Computed values

non-crystalline In–Ga–Zn oxide with [In]:[Ga]:[Zn] = 3:2:1, Ga atom (bonded to 4 O; 3.19 Å from the defect) at an O vacancy holding one H (charge +1; as H on metal; the missing O was bonded to 2 In and 1 Zn; nearest metals In at 1.9 Å, Zn at 2.3 Å, In at 2.6 Å, Ga at 2.9 Å and Ga at 3.3 Å) by r²SCAN (remark: not checked against measurements; a learned potential made the glass; includes a lasting rearrangement of the glass; without the cell's charged background, about 0.2 eV higher per unit of positive charge; with the core hole its sign may differ) → Ga 1s XPS binding energy shift (initial-state approximation) referenced to the mean of all Ga sites in the defect-free film -0.18 eV, Ga 1s binding energy shift without final-state effects, relative to the same atom in the absence of the defect 0.47 eV
amorphous In-Ga-Zn oxide (In:Ga:Zn = 3:1:1), Ga atom (with a share of the trapped electrons; neighbours O at 1.78, 1.92 and 2.02 Å; nearest metal Ga at 2.34 Å; 3.4 Å from the defect) at interstitial H (charge -1; as a hydroxyl; nearest metals Ga at 2.5 Å, In at 2.7 Å, In at 3.0 Å, In at 3.0 Å and In at 3.3 Å) by r²SCAN (remark: not checked against measurements; a learned potential made the glass; it may ionize in a larger cell; metals trap two of the electrons, and in HSE06 such forms are almost never as stable as charge +1; includes a lasting rearrangement of the glass; without the cell's charged background, about 0.2 eV higher per unit of positive charge; with the core hole its sign may differ) → Ga 1s XPS binding energy shift (initial-state approximation) referenced to the mean of all Ga sites in the defect-free film -0.26 eV, Ga 1s binding energy shift without final-state effects, relative to the same atom in the absence of the defect -0.78 eV
InGaZnO4 (amorphous, low density, 5.53 g/cm³), Ga atom (bonded to 4 O; 3.53 Å from the defect) at an O vacancy (charge 0; the missing O was bonded to 2 In and 1 Ga; nearest metals Ga at 1.8 Å, In at 1.8 Å, In at 2.7 Å, Ga at 2.9 Å and Zn at 3.3 Å) by r²SCAN (remark: not checked against measurements; a learned potential made the glass; with the core hole its sign may differ) → Ga 1s XPS binding energy shift (initial-state approximation) referenced to the mean of all Ga sites in the defect-free film -0.11 eV, Ga 1s binding energy shift without final-state effects, relative to the same atom in the absence of the defect 0.07 eV
indium gallium oxide (amorphous, 1 In per 1 Ga), Ga atom (bonded to 4 O; 3.50 Å from the defect) at an O vacancy (charge +2; the missing O was bonded to 1 In and 2 Ga; nearest metals Ga at 1.9 Å, In at 2.5 Å, Ga at 2.7 Å, In at 3.4 Å and Ga at 3.5 Å) by r²SCAN (remark: not checked against measurements; a learned potential made the glass; includes a lasting rearrangement of the glass; without the cell's charged background, about 0.2 eV higher per unit of positive charge; with the core hole its sign may differ) → Ga 1s XPS binding energy shift (initial-state approximation) referenced to the mean of all Ga sites in the defect-free film 0.06 eV, Ga 1s binding energy shift without final-state effects, relative to the same atom in the absence of the defect 0.00 eV
amorphous Ga2O3, Ga atom (bonded to 5 O; 2.85 Å from the defect) at interstitial H (charge -1; as H on metal; nearest metals Ga at 1.6 Å, Ga at 2.8 Å, Ga at 2.9 Å, Ga at 3.0 Å and Ga at 3.2 Å) by r²SCAN (remark: not checked against measurements; a learned potential made the glass; usually not the lowest form at this charge; without the cell's charged background, about 0.2 eV higher per unit of positive charge; with the core hole its sign may differ) → Ga 1s XPS binding energy shift (initial-state approximation) referenced to the mean of all Ga sites in the defect-free film 0.67 eV, Ga 1s binding energy shift without final-state effects, relative to the same atom in the absence of the defect -0.25 eV
non-crystalline In–Ga–Zn oxide with [In]:[Ga]:[Zn] = 1:3:2, Ga atom (bonded to 4 O; 2.74 Å from the defect) at interstitial H (charge -1; as a hydroxyl; nearest metals Ga at 2.4 Å, Zn at 2.5 Å, Zn at 2.5 Å, Zn at 2.7 Å and Ga at 2.7 Å) by r²SCAN (remark: not checked against measurements; a learned potential made the glass; metals trap two of the electrons, and in HSE06 such forms are almost never as stable as charge +1; includes a lasting rearrangement of the glass; without the cell's charged background, about 0.2 eV higher per unit of positive charge; with the core hole its sign may differ) → Ga 1s XPS binding energy shift (initial-state approximation) referenced to the mean of all Ga sites in the defect-free film -0.26 eV, Ga 1s binding energy shift without final-state effects, relative to the same atom in the absence of the defect 0.10 eV
non-crystalline In–Ga–Zn oxide with [In]:[Ga]:[Zn] = 2:3:1, Ga atom (bonded to 4 O and 1 H; to 4 O without the defect; 1.83 Å from the defect) at interstitial H (charge -1; as H on metal; nearest metals In at 1.8 Å, Ga at 1.8 Å, Zn at 2.8 Å, Ga at 3.0 Å and In at 3.1 Å) by r²SCAN (remark: not checked against measurements; a learned potential made the glass; usually not the lowest form at this charge; without the cell's charged background, about 0.2 eV higher per unit of positive charge; with the core hole its sign may differ) → Ga 1s XPS binding energy shift (initial-state approximation) referenced to the mean of all Ga sites in the defect-free film -0.13 eV, Ga 1s binding energy shift without final-state effects, relative to the same atom in the absence of the defect -0.11 eV